Formula & Space group & System & Method & Remark & Result \\
\hline
orthorhombic titanium disilicide & Fddd & random substitution of silicon by gallium, 11.9 per 100 lattice sites, or 18% of the Si sites & r2SCAN on PBEsol geometries & - & N(E$_F$) 0.45 states/(eV atom) \\
TaSi2 & P6222 & free-standing 0.58 nm diameter [10-10] nanowire, 15 atoms per repeat, as Ta5Si10 & RPBE on rescaled r2SCAN geometries & partly reconstructed from the ideal cut & N(E$_F$) 0.361 states/(eV atom) \\
orthorhombic nickel monosilicide & Pnma & random substitution of silicon by magnesium, 12.0 per 100 lattice sites, or 24% of the Si sites & PBEsol & a cell changed shape, which a film might not allow & N(E$_F$) 0.32 states/(eV atom) \\
cubic rhodium & Fm$\bar{3}$m & random substitution of rhodium by germanium, 2.9 per 100 lattice sites & LDA on PBEsol geometries & - & N(E$_F$) 1.2 states/(eV atom) \\
cubic trimolybdenum silicide & Pm$\bar{3}$n & freestanding (100) thin film (t = 0.18 nm), 1 atomic layer, both faces Mo/Si-terminated & PBEsol on rescaled r2SCAN geometries & partly reconstructed from the ideal cut; functionals differ widely on its moments & N(E$_F$) 0.525 states/(eV atom) \\
tetragonal copper dialuminide & I4/mcm & random substitution of aluminum by silver, 2.9 per 100 lattice sites, or 4% of the Al sites & r2SCAN on PBEsol geometries & - & N(E$_F$) 0.33 states/(eV atom) \\
cubic gold & Fm$\bar{3}$m & free-standing [110] nanowire (d = 2.3 nm), 69 atoms per repeat & r2SCAN & - & N(E$_F$) 0.340 states/(eV atom) \\
tetragonal Al$_3$Os$_2$ & I4/mmm & freestanding (110) thin film (t = 0.88 nm), 4 atomic layers & RPBE on rescaled r2SCAN geometries & - & N(E$_F$) 0.855 states/(eV atom) \\
Ni & Fm-3m & free-standing 0.48 nm diameter [100] nanowire, 6 atoms per repeat & PBEsol & - & N(E$_F$) 1.73 states/(eV atom) \\
Ni3Al & Pm-3m & antisite disorder, long-range order parameter 0.90, where 1 is ordered and 0 random, begun with parallel moments & r2SCAN on PBEsol geometries & any ferromagnetism of this host is weak, and may not be real; this functional tends to overestimate metals' moments & N(E$_F$) 0.64 states/(eV atom); energy per atom relative to the perfect crystal 0.023 eV atom⁻¹ \\
cubic iridium & Fm$\bar{3}$m & freestanding (111) thin film (t = 3.11 nm), 14 atomic layers, with 7.8 N atoms/nm² adsorbed in an ordered layer on the top face & r2SCAN & the adsorbed layer is unstable against desorbing as molecules & density of states at the Fermi energy per conductor atom 0.945 states/(eV atom) \\
cubic AlSc & Pm$\bar{3}$m & free-standing [110] nanowire (d = 0.78 nm), 12 atoms per repeat, as Al6Sc6 & PBEsol on rescaled r2SCAN geometries & - & N(E$_F$) 0.731 states/(eV atom) \\
a-Ti$_{72}$B$_{18}$N$_{10}$ & - & melt-quenched & LDA on PBEsol geometries & a learned potential made the glass & electronic density of states at the Fermi energy 0.98 states/(eV atom) \\
trigonal Al$_3$Pt$_2$ & P$\bar{3}$m1 & freestanding (01$\bar{1}$2) thin film (t = 1.06 nm), 15 atomic layers & PBEsol + non-self-consistent spin-orbit coupling on rescaled r2SCAN geometries & - & N(E$_F$) 0.276 states/(eV atom) \\
tetragonal Al$_3$Ru$_2$ & I4/mmm & freestanding (101) thin film (t = 0.66 nm), 11 atomic layers, both faces Al-terminated and cut 0.58 Å above the next Al layer & r2SCAN & - & N(E$_F$) 0.300 states/(eV atom) \\
trigonal Al$_3$Cu$_2$ & P$\bar{3}$m1 & free-standing [10$\bar{1}$0] nanowire (d = 0.62 nm), 15 atoms per repeat, as Al9Cu6 & r2SCAN & magnetic here, unlike the bulk, perhaps spuriously; another spin state competes & N(E$_F$) 0.603 states/(eV atom) \\
NbP & I41md & free-standing 1.21 nm diameter [100] nanowire, 24 atoms per repeat, as Nb12P12 & PBEsol on rescaled r2SCAN geometries & functionals differ widely on its moments & N(E$_F$) 0.620 states/(eV atom) \\
orthorhombic titanium monosilicide & Pnma & freestanding (100) thin film (t = 1.95 nm), 24 atomic layers, both faces Ti-terminated and cut 0.86 Å above the next Si layer & r2SCAN & - & N(E$_F$) 0.328 states/(eV atom) \\
hexagonal cobalt & P6$_3$/mmc & B atoms randomly occupying interstitial sites, 6.2 per 100 lattice sites, begun with parallel moments & PBEsol & many defects may have changed form on relaxing; not fully relaxed & N(E$_F$) 0.87 states/(eV atom) \\
orthorhombic palladium monosilicide & Pnma & freestanding (010) thin film (t = 0.17 nm), 1 atomic layer & RPBE on rescaled r2SCAN geometries & as cut, the layer is separate chains rather than a bonded sheet; partly reconstructed from the ideal cut & N(E$_F$) 0.917 states/(eV atom) \\
cubic copper & Fm$\bar{3}$m & random substitution of copper by bromine, 2.9 per 100 lattice sites & LDA on PBEsol geometries & - & N(E$_F$) 0.29 states/(eV atom) \\
cubic scandium trialuminide & Pm$\bar{3}$m & random substitution of aluminum by indium, 5.8 per 100 lattice sites, or 8% of the Al sites & LDA on PBEsol geometries & - & N(E$_F$) 0.34 states/(eV atom) \\
cubic AlOs & Pm$\bar{3}$m & freestanding (100) thin film (t = 1.95 nm), 13 atomic layers, both faces Al-terminated & r2SCAN & - & N(E$_F$) 0.564 states/(eV atom) \\